Task: estimate the r2SCAN+rVV10 result for the thallium mercury palladium chloride Tl2Hg2PdCl8 (C2/m).
Answer: hole band mass in a direction inclined at 3° to [100] 1.3 m0, effective hole mass parallel to b 7.9 m0 and effective mass of holes at 3° to the ab-plane normal 9.3 m0